At the HSE06 ΔSCF on r²SCAN+rVV10 geometries level, an F atom (bonded to C; one of 5 alike) of intact adsorbed hexafluoroacetylacetone (enol) on clean (1̄11) face of ZrO₂ in the monoclinic phase (adsorption density 0.75 nm⁻²) (remark: not checked against measurements; at best metastable, as a reacted form is lower) shows a core-level F 1s binding-energy shift relative to F bonded to C in gaseous Hhfac, a mean over 5 such atoms of -1.39 eV. According to RPBE ΔSCF on r²SCAN+rVV10 geometries, an F atom (bonded to Ti of the surface; one of 2 alike) of reacted XeF2 (split into Xe (with no bond to the surface) and 2 × F (on Ti)) on TiN(111), with a full layer of NH in the places of the next N (coverage 1.08 per nm²) (remark: not checked against measurements; an idealized termination; other products may be lower) has a F 1s BE shift (after adding the work function of the surface without adsorbates, reference: F attached to Xe in XeF₂ vapor) of -5.09 eV. At the r²SCAN ΔSCF on r²SCAN+rVV10 geometries level, an F atom (bonded to 3 La of the surface) of reacted F2 (split into 2 × F (on La)) on bare hexagonal La2O3(0001) (coverage 0.83 per nm²) (remark: not checked against measurements; other products may be lower; a little less sure, as it converged slowly) shows a F 1s core-level shift with respect to F bound to another F in gaseous F₂ of -8.63 eV and a final-state relaxation contribution to the F 1s chemical shift referenced to F bonded to F in the free F₂ molecule of -3.09 eV. According to HSE06 ΔSCF on r²SCAN geometries, a F–In defect pair (FO–InHf) in monoclinic hafnium dioxide (space group P2₁/c) (charge -2, on the O site with 3 Hf at 2.04 to 2.14 Å, atom: F with 3 Hf at 2.09 to 2.51 Å and 5 O at 2.25 to 2.54 Å, part of the defect) (remark: such values missed their lab check, which had only other elements) has a ΔEB(F 1s) relative to F_O (q = +1) of -2.43 eV. At the r²SCAN ΔSCF on r²SCAN+rVV10 geometries level, an F atom (bonded to C; F-C 1.34 Å; one of 3 alike) of intact adsorbed hexafluoroacetylacetone (enol) on InGaZnO₄ (amorphous, bare surface) (adsorption density 0.86 nm⁻²) (remark: not checked against measurements; one small patch, and a learned potential made the glass; at best metastable, as a reacted form is lower; a bond of the surface opens) shows a core-level F 1s binding-energy shift relative to F bonded to C in gaseous Hhfac, a mean over 3 such atoms of -0.99 eV, an initial-state part of the F 1s shift (relative to F bonded to C in gaseous Hhfac, a mean over 3 such atoms) of -0.20 eV and a final-state (screening) part of the F 1s shift (relative to F bonded to C in gaseous Hhfac, a mean over 3 such atoms) of -0.79 eV. At the PBEsol ΔSCF on r²SCAN+rVV10 geometries level, an F atom (in C4F6; bonded to C, and to Ti of the surface; F-C 1.32 Å, F-surface Ti 2.55 Å) of reacted hexafluorobutadiene (rearranged) on clean anatase-TiO₂(101) slab (adsorption density 0.86 nm⁻²) (remark: not checked against measurements; other products may be lower) shows a F 1s CLS relative to the F atom bonded to C in gas-phase C₄F₆, d(F–C) 1.35 Å of 0.54 eV. At the r²SCAN ΔSCF on r²SCAN+rVV10 geometries level, an F atom (bonded to 2 Cu of the surface) of intact adsorbed IF5 on clean Cu(111) (adsorption density 1.14 nm⁻²) (remark: not checked against measurements; partly dissociated, with a bond stretched by over 18%) shows a ΔEB(F 1s) + Φ(adsorbate-free surface), relative to the average over 5 F bonded to I in gaseous IF₅ of -5.20 eV, an initial-state part of the F 1s shift (relative to F bonded to I in gaseous IF5, a mean over 5 such atoms, after adding the adsorbate-free surface's work function) of -1.83 eV and a final-state (screening) part of the F 1s shift (relative to F bonded to I in gaseous IF5, a mean over 5 such atoms, after adding the adsorbate-free surface's work function) of -3.37 eV.